Calculated properties

According to r2SCAN+rVV10 shifted to the HSE06 gap, C18H18O5 (C2) has a n at 589 nm along the indicatrix axis 44° from the crystallographic c axis of 1.82, a b-axis refractive index at 589 nm of 1.83 and a n(589 nm) at 20° from the a axis of 1.95.
At the r2SCAN+rVV10 shifted to the HSE06 gap level, YMnInTe$_3$ (Cmcm, no. 63) shows an index of refraction along a at a wavelength of 589 nm of 4.06, a b-axis refractive index at 589 nm of 3.75 and an index of refraction along c at a wavelength of 589 nm of 3.95.
According to r2SCAN shifted to the HSE06 gap, Li$_3$YSc$_2$Se$_6$ (C2/m, no. 12) has a refractive index along c* at a wavelength of 589 nm of 2.63, a b-axis refractive index at 589 nm of 2.85 and an index of refraction along a at a wavelength of 589 nm of 2.85.
At the r2SCAN+U shifted to the HSE06 gap level, K2CePuO4 (P2/m) shows a n (λ = 589 nm, E nearly ⊥ ab) of 1.90, a n(589 nm) at 5° from the a axis of 2.16 and a b-axis refractive index at 589 nm of 2.20.
At the r2SCAN+rVV10 shifted to the HSE06 gap level, C8H6N2O5W (P-1) shows a refractive index at 589 nm in a direction 29° from the b axis of 1.96, a n at 589 nm along the indicatrix axis 15° from the crystallographic c axis of 2.20 and a n(589 nm) at 34° from the a axis of 2.30.
According to r2SCAN+rVV10 shifted to the HSE06 gap, Cs$_2$SiB$_4$S$_9$ (C2, no. 5) has a refractive index n for 589 nm light polarised nearly normal to the b–c plane of 2.05, a b-axis refractive index at 589 nm of 2.09 and a n at 589 nm along the indicatrix axis 8° from the crystallographic c axis of 2.17.
At the r2SCAN shifted to the HSE06 gap level, CsK$_2$NpO$_4$ (C2/m, no. 12) shows a n(589 nm) at 26° from the a axis of 1.72, a n at 589 nm along the indicatrix axis 35° from the crystallographic c axis of 1.89 and a b-axis refractive index at 589 nm of 1.97.
According to r2SCAN+U shifted to the HSE06 gap, LiNiPdF$_6$ (P4$_2$nm, no. 102) has a n$_{⊥c}$ (λ = 589 nm) of 1.79 and an index of refraction along c at a wavelength of 589 nm of 1.81.
At the r2SCAN shifted to the HSE06 gap + SOC level, Rb$_3$Sr$_2$PaTe$_6$ (C2/m, no. 12) shows a refractive index along c* at a wavelength of 589 nm of 2.49, a b-axis refractive index at 589 nm of 2.66 and an index of refraction along a at a wavelength of 589 nm of 2.66.
According to r2SCAN+U shifted to the HSE06 gap, Ca2MnPtO6 (C2/m) has a n(589 nm) at 14° from the a axis of 3.36, a refractive index at 589 nm in a direction 13° from the b axis of 3.65 and a n at 589 nm along the indicatrix axis 25° from the crystallographic c axis of 3.93.
According to r2SCAN+U shifted to the HSE06 gap, CuGaCrO4 (P4122) has a n$_{⊥c}$ (λ = 589 nm) of 2.14 and an index of refraction along c at a wavelength of 589 nm of 1.99.
According to r2SCAN+rVV10 shifted to the HSE06 gap, Zn$_3$AsI$_2$Cl (Pm, no. 6) has a n(589 nm) at 3° from the a axis of 2.38, a n (λ = 589 nm, E nearly ⊥ ab) of 2.48 and a b-axis refractive index at 589 nm of 2.52.
According to r2SCAN shifted to the HSE06 gap, MgSc$_2$Se$_4$ (I-42d, no. 122) has a n$_{⊥c}$ (λ = 589 nm) of 3.06 and an index of refraction along c at a wavelength of 589 nm of 3.25.
At the r2SCAN shifted to the HSE06 gap level, wöhlerite (Na$_2$Ca$_4$ZrNbSi$_4$O$_{17}$F) shows a n (λ = 589 nm, E nearly ⊥ ab) of 1.73, a n(589 nm) at 3° from the a axis of 1.74 and a b-axis refractive index at 589 nm of 1.75.
According to r2SCAN+rVV10 shifted to the HSE06 gap, TaHSeS (R3m, no. 160) has a n$_{⊥c}$ (λ = 589 nm) of 3.49 and an index of refraction along c at a wavelength of 589 nm of 3.07.
According to r2SCAN+rVV10 shifted to the HSE06 gap, HAsTeO$_5$ (P2$_1$/c, no. 14) has a b-axis refractive index at 589 nm of 1.92, an index of refraction along c at a wavelength of 589 nm of 1.92 and an index of refraction along a at a wavelength of 589 nm of 2.05.
According to r2SCAN+rVV10 shifted to the HSE06 gap, C$_8$H$_6$N$_6$O$_5$ (P-1, no. 2) has a n(589 nm) at 16° from the a axis of 1.57, a n at 589 nm along the indicatrix axis 24° from the crystallographic c axis of 1.96 and a refractive index at 589 nm in a direction 22° from the b axis of 2.04.
At the r2SCAN+U shifted to the HSE06 gap level, fresnoite-type Na$_2$VO(P$_2$O$_7$) shows a n$_{⊥c}$ (λ = 589 nm) of 1.60 and an index of refraction along c at a wavelength of 589 nm of 1.71.
At the r2SCAN shifted to the HSE06 gap level, cubanite (CuFe$_2$S$_3$) (Pnma, no. 62) shows an index of refraction along a at a wavelength of 589 nm of 3.95, a b-axis refractive index at 589 nm of 4.33 and an index of refraction along c at a wavelength of 589 nm of 4.54.
At the r2SCAN shifted to the HSE06 gap level, phenakite-type LiZnPO$_4$ shows a n$_{⊥c}$ (λ = 589 nm) of 1.60 and an index of refraction along c at a wavelength of 589 nm of 1.61.
According to r2SCAN shifted to the HSE06 gap, Li5GeP3 (P21/c) has a n(589 nm) at 4° from the a axis of 3.34, a b-axis refractive index at 589 nm of 3.36 and a n (λ = 589 nm, E nearly ⊥ ab) of 3.47.
According to r2SCAN+rVV10 shifted to the HSE06 gap, C8H20Cl4CuN2O4 (P21/c) has a n(589 nm) at 13° from the a axis of 1.67, a b-axis refractive index at 589 nm of 1.69 and a n at 589 nm along the indicatrix axis 13° from the crystallographic c axis of 1.73.
At the r2SCAN shifted to the HSE06 gap + SOC level, TlH$_3$F$_4$ (R-3c, no. 167) shows a n$_{⊥c}$ (λ = 589 nm) of 1.57 and an index of refraction along c at a wavelength of 589 nm of 1.55.
At the r2SCAN+rVV10 shifted to the HSE06 gap level, HgN3 (P21/c) shows a n(589 nm) at 7° from the a axis of 2.07, a n (λ = 589 nm, E nearly ⊥ ab) of 2.53 and a b-axis refractive index at 589 nm of 2.94.
At the r2SCAN+U+rVV10 shifted to the HSE06 gap level, Fe(NO$_3$)$_3$·5H$_2$O (P-1, no. 2) shows a n at 589 nm along the indicatrix axis 46° from the crystallographic c axis of 1.59, a n(589 nm) at 3° from the a axis of 1.65 and a refractive index at 589 nm in another direction 46° from the c axis of 1.76.
According to r2SCAN shifted to the HSE06 gap, TiP$_2$O$_7$ (C2/c, no. 15) has a n(589 nm) at 12° from the a axis of 1.87, a b-axis refractive index at 589 nm of 1.90 and a n at 589 nm along the indicatrix axis 25° from the crystallographic c axis of 1.94.
At the r2SCAN+rVV10 shifted to the HSE06 gap level, Fr$_2$Mg$_2$Te$_3$ (C2/m, no. 12) shows a n(589 nm) at 47° from the a axis of 2.31, a b-axis refractive index at 589 nm of 2.32 and a n at 589 nm along the indicatrix axis 14° from the crystallographic c axis of 2.34.
At the r2SCAN+U shifted to the HSE06 gap level, Ca2FeGaO5 (Pnma) shows an index of refraction along a at a wavelength of 589 nm of 2.02, a b-axis refractive index at 589 nm of 1.96 and an index of refraction along c at a wavelength of 589 nm of 2.04.
At the r2SCAN+rVV10 shifted to the HSE06 gap level, C$_{11}$H$_9$N$_3$O$_2$S (P2$_1$, no. 4) shows a n at 589 nm along the indicatrix axis 33° from the crystallographic c axis of 1.35, a b-axis refractive index at 589 nm of 1.79 and a n(589 nm) at 30° from the a axis of 2.37.
According to r2SCAN+rVV10 shifted to the HSE06 gap, C$_{12}$H$_7$N$_2$O$_7$Pr (Cc, no. 9) has a n at 589 nm along the indicatrix axis 12° from the crystallographic c axis of 1.64, a n(589 nm) at 33° from the a axis of 2.16 and a b-axis refractive index at 589 nm of 2.29.
According to r2SCAN+rVV10 shifted to the HSE06 gap, Ag$_2$NCl$_3$ (C2/m, no. 12) has a n(589 nm) at 35° from the a axis of 0.45, a n at 589 nm along the indicatrix axis 29° from the crystallographic c axis of 0.13 and a b-axis refractive index at 589 nm of 1.83.
According to r2SCAN shifted to the HSE06 gap, Li2PuCl6 (P42/mnm) has a n$_{⊥c}$ (λ = 589 nm) of 1.87 and an index of refraction along c at a wavelength of 589 nm of 1.91.